Simulation summary

We ran PBE on hexagonal cobalt(II) telluride in P63/mmc, no. 194 (+0.75% biaxial strain parallel to (0001)) and found that its lowest optical phonon at the zone centre (negative if imaginary) is 85.43 cm⁻¹.
We ran MS2 on orthorhombic ZrTaSiGe in Pmm2, no. 25 (under an applied pressure of 16 GPa) and found that its density of states within about 0.2 eV of the Fermi level is 0.409 states/eV per atom.